crystal, case, method, remark, result
bare NiAl(110), "ordered monolayer of the thiol C4H10S (R-SH → RS* + ½ H2, R = butyl), 3.46 molecules per nm², 2 per cell", rev-vdW-DF2, this kind of calculation missed its lab check; such tilts were far too large, average angle between the molecular tails and the surface normal 59 deg
adsorbate-free Rh(111), "Cl atom (in Cl2Si; bonded to Si, and to Rh of the surface) of reacted SiHCl3 (split into Cl2Si (on Rh), H (on Rh) and Cl (on Rh)), adsorbate coverage of 1.01 per nm²", r2SCAN on r2SCAN+rVV10 geometries, other products may be lower, "ground-state Bader charge of Cl -0.65 e; Bader charge on Cl in the core-hole state, including the charge of the hole -0.08 e; number of electrons gained by the adsorbate on core-hole formation from Bader analysis, which overestimates the charge transfer 0.76"
amorphous oxide of In and Zn in the atomic ratio 1:5, metal atom (of those within 4 Å) whose 1s level changes most at interstitial H (charge +1), r²SCAN, such values missed their lab check; a learned potential made the glass; some sites include a lasting rearrangement of the glass, "absolute ⁶⁷Zn C_Q (mean of 25 sites where that metal is Zn) 25.4 MHz; unsigned ⁶⁷Zn QCC (C_Q), min. over 25 Zn sites 11.3 MHz; largest absolute ⁶⁷Zn quadrupole coupling constant C_Q among 25 sites occupied by Zn 58.0 MHz; spread (1 s.d.) in the absolute value of the nuclear quadrupole coupling constant C_Q of ⁶⁷Zn among 25 sites where the atom is zinc 14.2 MHz; site-averaged ⁶⁷Zn quadrupolar coupling magnitude abs(C_Q) over 3 sites bonded to 3 O 54.8 MHz; site-averaged ⁶⁷Zn quadrupolar coupling magnitude abs(C_Q) over 21 sites bonded to 4 O 21.1 MHz"
gaseous BMe(NEt2), name: (diethylamido)(methyl)boron, G0W0@ωB97X-D3(BJ)//ωB97X-D3(BJ), not checked against measurements, "electron binding energy of occupied level 1, numbered downward from the highest with degenerate levels taken together 7.1 eV; electron binding energy of occupied level 2, numbered downward from the highest with degenerate levels taken together 9.5 eV; electron binding energy of occupied level 3, numbered downward from the highest with degenerate levels taken together 12.1 eV; electron binding energy of occupied level 4, numbered downward from the highest with degenerate levels taken together 12.6 eV; electron binding energy of occupied level 5, numbered downward from the highest with degenerate levels taken together 12.8 eV; electron binding energy of occupied level 6, numbered downward from the highest with degenerate levels taken together 13.3 eV"